Calculated properties

| compound | symmetry | system | theory | mean surface energy [J/m²] | mean tensile surface stress averaged over directions [N/m] |
|---|---|---|---|---|---|
| LaIr2 | Fd-3m | (110) surface, ending in Ir over LaIr and, on the other side, ending in LaIr over Ir | r2SCAN meta-GGA | 1.96 | 1.5 |
| VIrGe | F-43m | (311) surface, ending in half a plane of Ir over Ge and, on the other side, ending in half a plane of Ir over V | r2SCAN meta-GGA | 2.63 | 1.7 |
| Heusler Pd2TiIn (100) surface | - | terminated by TiIn over 2 Pd and, on the other side, terminated by 2 Pd over TiIn | r2SCAN meta-GGA | 1.79 | 2.6 |
| Sc8CO3N3 | R-3m | (01-12) surface, ending in Sc4O2N2 over Sc4CON and, on the other side, ending in Sc4CON over Sc4O2N2 | r2SCAN meta-GGA | 1.36 | 2.9 |